Simulation summary

compound, theory, remark, change in work function at 1/4 ML [eV]
O/Ni(1 ML)/Cu/Co(0001) (ε = +3.6%), the mean of r2SCAN and BEEF-vdW, may be unconverged, 0.56
O* on strained Rh(111) (ε = +3%), the mean of r2SCAN and BEEF-vdW, may be unconverged, 0.41
oxygen adlayer on Re(0001), "HSE06 (free layers: 2, layers: 4, vacuum ang: 18)", may be unconverged, 0.029